Task: estimate the DFT-r2SCAN result for BaCaY2O8 (Cm).
Answer: mean distance from the Ba site to its 7 nearest neighbours 2.644 Å

Q: What does DFT-r2SCAN give for GaB₂As₂Sb (Imm2) (-0.5% biaxial strain parallel to (100))?
A: The longest distance from B to its first shell of neighbours is 2.292 Å and the strain normal to the (100) plane is 0.322 %.